DFT results

r²SCAN on HSE06 geometries gives Ru at the Zr position (RuZr) in m-zirconium(IV) oxide (charge +2, spin 1, about C1 symmetry, nucleus: O with 1 Ru at 2.11 Å, 3 Zr at 2.22 to 2.32 Å and 2 O at 2.38 to 2.40 Å, 2.11 Å from the atom with the most spin) (remark: the ground state is unsure) an e²qQ/h for ¹⁷O of -6.63 MHz and a Voronoi atomic spin population ρ of -0.023 electrons.
PBEsol gives chromium at the (11-22)[1-100] symmetric tilt grain boundary in hcp ruthenium (one solute atom per 0.95 nm²) (remark: the same calculation in r2SCAN missed its lab check) a lowest segregation energy, referenced to a substitutional site in bulk Ru (negative values favour segregation) of 0.05 eV.
PBEsol ΔSCF on r²SCAN geometries predicts that the P vacancy next to Sn at the In position (VP–SnIn) in indium monophosphide (charge +2, atom: P with 3 In at 2.57 to 2.59 Å and 1 Sn at 2.61 Å, 2.6 Å from the defect) (remark: such values missed their lab check, which had only other elements; one k-point can split like atoms by about 0.3 eV) has a change in phosphorus 2p binding energy from its perfect-crystal value of 0.46 eV.
harmonic transition-state theory on RPBE//rev-vdW-DF2 gives the reaction Rh(MeCp)(chd)* → Rh(cyclo[CH2CHCHCHCHCH])(MeCp)* + H* on Rh(111) precovered with 10.2 H per nm² (1.57 nm² cell, chd: 1,3-cyclohexadiene) (remark: may be too fast, as any rise to the separated fragments isn't counted; the reactant is unbound in this method, so this means little) a log10 of the forward rate coefficient in s⁻¹ at 200 °C of 5.5, a log10 of the forward rate coefficient in s⁻¹ at 300 °C of 6.8 and a log10 of the forward rate coefficient in s⁻¹ at 400 °C of 7.7.